Calculated properties

gaseous Mo(CO)5(PH3) | PBE0-D3(BJ) | electric dipole moment 3.79 D | orbital energy of the HOMO -6.73 eV | calculated HOMO–LUMO gap 5.05 eV | zero-point vibrational energy (ZPVE) 181.4 kJ mol⁻¹ | standard absolute molar entropy, 298 K 528 J/(mol K) | ω of the strongest IR band (harmonic) 2071 cm-1
gaseous Sn(C5H10NO2)4 (C5H10NO2 has SMILES CCN(CC)C(=O)[O-]), from the crystal with space group C2/c, 2 formula units per primitive cell | rev-vdW-DF2 | dipole moment μ 0.02 D | mean Sn-O bond length 2.216 Å
gaseous Ga(O)H, name: hydridooxogallium | ωB97M-V without VV10//ωB97X-D3(BJ) | μ 4.84 D
gaseous Mo(CH2CHCH2)(SiH3)2Cp(CO) | ωB97X-D3(BJ) | dipole moment μ 4.83 D